First-principles data

r2SCAN gives Sr2CuO2F2 in I4/mmm a vibrational contribution to the free energy at 50 K of 45 meV atom⁻¹, a vibrational contribution to the free energy at 100 K of 44 meV atom⁻¹, a vibrational contribution to the free energy at 200 K of 32 meV atom⁻¹, a vibrational contribution to the free energy at 298 K of 10 meV atom⁻¹, a vibrational contribution to the free energy at 600 K of -96 meV atom⁻¹ and a vibrational contribution to the free energy at 1000 K of -295 meV atom⁻¹.
r2SCAN predicts that MoSi2-type OsAl2 has a vibrational contribution to the free energy at 50 K of 50 meV atom⁻¹, a vibrational contribution to the free energy at 100 K of 49 meV atom⁻¹, a vibrational contribution to the free energy at 200 K of 39 meV atom⁻¹, a vibrational contribution to the free energy at 298 K of 19 meV atom⁻¹, a vibrational contribution to the free energy at 600 K of -79 meV atom⁻¹ and a vibrational contribution to the free energy at 1000 K of -267 meV atom⁻¹.
r2SCAN+rVV10 gives 2H-MoS2 a vibrational contribution to the free energy at 50 K of 55 meV atom⁻¹, a vibrational contribution to the free energy at 100 K of 54 meV atom⁻¹, a vibrational contribution to the free energy at 200 K of 45 meV atom⁻¹, a vibrational contribution to the free energy at 298 K of 27 meV atom⁻¹, a vibrational contribution to the free energy at 600 K of -64 meV atom⁻¹ and a vibrational contribution to the free energy at 1000 K of -243 meV atom⁻¹.
r2SCAN+rVV10 gives YAlSe3 in Cmc21 a vibrational contribution to the free energy at 50 K of 31 meV atom⁻¹, a vibrational contribution to the free energy at 100 K of 26 meV atom⁻¹, a vibrational contribution to the free energy at 200 K of 6 meV atom⁻¹, a vibrational contribution to the free energy at 298 K of -26 meV atom⁻¹, a vibrational contribution to the free energy at 600 K of -165 meV atom⁻¹ and a vibrational contribution to the free energy at 1000 K of -409 meV atom⁻¹.
r2SCAN gives Gd2GeO5 in C2/c a vibrational contribution to the free energy at 50 K of 63 meV atom⁻¹, a vibrational contribution to the free energy at 100 K of 60 meV atom⁻¹, a vibrational contribution to the free energy at 200 K of 49 meV atom⁻¹, a vibrational contribution to the free energy at 298 K of 30 meV atom⁻¹, a vibrational contribution to the free energy at 600 K of -66 meV atom⁻¹ and a vibrational contribution to the free energy at 1000 K of -249 meV atom⁻¹.
r2SCAN+rVV10 gives monoclinic As2Se3 a vibrational contribution to the free energy at 50 K of 26 meV atom⁻¹, a vibrational contribution to the free energy at 100 K of 20 meV atom⁻¹, a vibrational contribution to the free energy at 200 K of -4 meV atom⁻¹, a vibrational contribution to the free energy at 298 K of -40 meV atom⁻¹, a vibrational contribution to the free energy at 600 K of -191 meV atom⁻¹ and a vibrational contribution to the free energy at 1000 K of -452 meV atom⁻¹.
r2SCAN+rVV10 predicts that MgGaAlTe2Se2 in C2 has a vibrational contribution to the free energy at 50 K of 31 meV atom⁻¹, a vibrational contribution to the free energy at 100 K of 26 meV atom⁻¹, a vibrational contribution to the free energy at 200 K of 4 meV atom⁻¹, a vibrational contribution to the free energy at 298 K of -28 meV atom⁻¹, a vibrational contribution to the free energy at 600 K of -170 meV atom⁻¹ and a vibrational contribution to the free energy at 1000 K of -417 meV atom⁻¹.
r2SCAN gives La3Bi5O12 in I-43m a vibrational contribution to the free energy at 50 K of 49 meV atom⁻¹, a vibrational contribution to the free energy at 100 K of 46 meV atom⁻¹, a vibrational contribution to the free energy at 200 K of 30 meV atom⁻¹, a vibrational contribution to the free energy at 298 K of 6 meV atom⁻¹, a vibrational contribution to the free energy at 600 K of -107 meV atom⁻¹ and a vibrational contribution to the free energy at 1000 K of -314 meV atom⁻¹.
r2SCAN+U gives BiMnSbO6 in P-31c a vibrational contribution to the free energy at 50 K of 69 meV atom⁻¹, a vibrational contribution to the free energy at 100 K of 67 meV atom⁻¹, a vibrational contribution to the free energy at 200 K of 58 meV atom⁻¹, a vibrational contribution to the free energy at 298 K of 41 meV atom⁻¹, a vibrational contribution to the free energy at 600 K of -44 meV atom⁻¹ and a vibrational contribution to the free energy at 1000 K of -212 meV atom⁻¹.
r2SCAN+rVV10 gives Li(O2)4 in P2/m a vibrational contribution to the free energy at 50 K of 68 meV atom⁻¹, a vibrational contribution to the free energy at 100 K of 66 meV atom⁻¹, a vibrational contribution to the free energy at 200 K of 51 meV atom⁻¹, a vibrational contribution to the free energy at 298 K of 28 meV atom⁻¹, a vibrational contribution to the free energy at 600 K of -81 meV atom⁻¹ and a vibrational contribution to the free energy at 1000 K of -278 meV atom⁻¹.
r2SCAN predicts that LaPtGe2 in Cmcm has a vibrational contribution to the free energy at 50 K of 24 meV atom⁻¹, a vibrational contribution to the free energy at 100 K of 19 meV atom⁻¹, a vibrational contribution to the free energy at 200 K of -5 meV atom⁻¹, a vibrational contribution to the free energy at 298 K of -41 meV atom⁻¹, a vibrational contribution to the free energy at 600 K of -193 meV atom⁻¹ and a vibrational contribution to the free energy at 1000 K of -454 meV atom⁻¹.
r2SCAN predicts that SrZnPdF6 in P312 has a vibrational contribution to the free energy at 50 K of 42 meV atom⁻¹, a vibrational contribution to the free energy at 100 K of 39 meV atom⁻¹, a vibrational contribution to the free energy at 200 K of 24 meV atom⁻¹, a vibrational contribution to the free energy at 298 K of -1 meV atom⁻¹, a vibrational contribution to the free energy at 600 K of -117 meV atom⁻¹ and a vibrational contribution to the free energy at 1000 K of -330 meV atom⁻¹.
r2SCAN+U predicts that BaV(PO4)2 in C2/m has a vibrational contribution to the free energy at 50 K of 88 meV atom⁻¹, a vibrational contribution to the free energy at 100 K of 87 meV atom⁻¹, a vibrational contribution to the free energy at 200 K of 78 meV atom⁻¹, a vibrational contribution to the free energy at 298 K of 63 meV atom⁻¹, a vibrational contribution to the free energy at 600 K of -14 meV atom⁻¹ and a vibrational contribution to the free energy at 1000 K of -169 meV atom⁻¹.
r2SCAN gives PbCu3V2O8Cl2 in Ibam a vibrational contribution to the free energy at 50 K of 60 meV atom⁻¹, a vibrational contribution to the free energy at 100 K of 58 meV atom⁻¹, a vibrational contribution to the free energy at 200 K of 45 meV atom⁻¹, a vibrational contribution to the free energy at 298 K of 24 meV atom⁻¹, a vibrational contribution to the free energy at 600 K of -78 meV atom⁻¹ and a vibrational contribution to the free energy at 1000 K of -269 meV atom⁻¹.
r2SCAN gives Ba3Zn5In2O11 in F-43m a vibrational contribution to the free energy at 50 K of 52 meV atom⁻¹, a vibrational contribution to the free energy at 100 K of 49 meV atom⁻¹, a vibrational contribution to the free energy at 200 K of 36 meV atom⁻¹, a vibrational contribution to the free energy at 298 K of 14 meV atom⁻¹, a vibrational contribution to the free energy at 600 K of -92 meV atom⁻¹ and a vibrational contribution to the free energy at 1000 K of -289 meV atom⁻¹.
r2SCAN+rVV10 predicts that ordered BaSe0.25S0.75 in P2/m has a vibrational contribution to the free energy at 50 K of 23 meV atom⁻¹, a vibrational contribution to the free energy at 100 K of 17 meV atom⁻¹, a vibrational contribution to the free energy at 200 K of -8 meV atom⁻¹, a vibrational contribution to the free energy at 298 K of -45 meV atom⁻¹, a vibrational contribution to the free energy at 600 K of -200 meV atom⁻¹ and a vibrational contribution to the free energy at 1000 K of -467 meV atom⁻¹.
r2SCAN gives ScGaS3 in Pnma a vibrational contribution to the free energy at 50 K of 42 meV atom⁻¹, a vibrational contribution to the free energy at 100 K of 40 meV atom⁻¹, a vibrational contribution to the free energy at 200 K of 26 meV atom⁻¹, a vibrational contribution to the free energy at 298 K of 2 meV atom⁻¹, a vibrational contribution to the free energy at 600 K of -111 meV atom⁻¹ and a vibrational contribution to the free energy at 1000 K of -320 meV atom⁻¹.
r2SCAN+rVV10 predicts that Tl2ZrS3 in P21/m has a vibrational contribution to the free energy at 50 K of 26 meV atom⁻¹, a vibrational contribution to the free energy at 100 K of 19 meV atom⁻¹, a vibrational contribution to the free energy at 200 K of -7 meV atom⁻¹, a vibrational contribution to the free energy at 298 K of -45 meV atom⁻¹, a vibrational contribution to the free energy at 600 K of -202 meV atom⁻¹ and a vibrational contribution to the free energy at 1000 K of -469 meV atom⁻¹.
r2SCAN gives AgMgF6 in P-1 a vibrational contribution to the free energy at 50 K of 52 meV atom⁻¹, a vibrational contribution to the free energy at 100 K of 50 meV atom⁻¹, a vibrational contribution to the free energy at 200 K of 39 meV atom⁻¹, a vibrational contribution to the free energy at 298 K of 18 meV atom⁻¹, a vibrational contribution to the free energy at 600 K of -83 meV atom⁻¹ and a vibrational contribution to the free energy at 1000 K of -275 meV atom⁻¹.
r2SCAN+U predicts that FeVO4·H2O in P-1 has a vibrational contribution to the free energy at 50 K of 125 meV atom⁻¹, a vibrational contribution to the free energy at 100 K of 124 meV atom⁻¹, a vibrational contribution to the free energy at 200 K of 117 meV atom⁻¹, a vibrational contribution to the free energy at 298 K of 104 meV atom⁻¹, a vibrational contribution to the free energy at 600 K of 32 meV atom⁻¹ and a vibrational contribution to the free energy at 1000 K of -113 meV atom⁻¹.
r2SCAN+U gives NiCoGeO4 in Imma a vibrational contribution to the free energy at 50 K of 70 meV atom⁻¹, a vibrational contribution to the free energy at 100 K of 69 meV atom⁻¹, a vibrational contribution to the free energy at 200 K of 62 meV atom⁻¹, a vibrational contribution to the free energy at 298 K of 48 meV atom⁻¹, a vibrational contribution to the free energy at 600 K of -31 meV atom⁻¹ and a vibrational contribution to the free energy at 1000 K of -190 meV atom⁻¹.
r2SCAN predicts that MgAl2TeO6 in C2/c has a vibrational contribution to the free energy at 50 K of 79 meV atom⁻¹, a vibrational contribution to the free energy at 100 K of 78 meV atom⁻¹, a vibrational contribution to the free energy at 200 K of 71 meV atom⁻¹, a vibrational contribution to the free energy at 298 K of 58 meV atom⁻¹, a vibrational contribution to the free energy at 600 K of -15 meV atom⁻¹ and a vibrational contribution to the free energy at 1000 K of -167 meV atom⁻¹.
r2SCAN+rVV10 gives CuAu-ordered CuInTe2 in P-4m2 a vibrational contribution to the free energy at 50 K of 20 meV atom⁻¹, a vibrational contribution to the free energy at 100 K of 13 meV atom⁻¹, a vibrational contribution to the free energy at 200 K of -14 meV atom⁻¹, a vibrational contribution to the free energy at 298 K of -54 meV atom⁻¹, a vibrational contribution to the free energy at 600 K of -218 meV atom⁻¹ and a vibrational contribution to the free energy at 1000 K of -496 meV atom⁻¹.
r2SCAN+U predicts that MnGaTeO6 in C2/c has a vibrational contribution to the free energy at 50 K of 74 meV atom⁻¹, a vibrational contribution to the free energy at 100 K of 73 meV atom⁻¹, a vibrational contribution to the free energy at 200 K of 67 meV atom⁻¹, a vibrational contribution to the free energy at 298 K of 53 meV atom⁻¹, a vibrational contribution to the free energy at 600 K of -22 meV atom⁻¹ and a vibrational contribution to the free energy at 1000 K of -176 meV atom⁻¹.